crystal; space group; functional; result
orthorhombic PrZn2; Imma; r²SCAN; bulk modulus 56 GPa
Be2TeSe; I-42d; DD-r2SCANH with spin-orbit coupling; excess of the least direct gap over the band gap by DD-r2SCANH 0.00 eV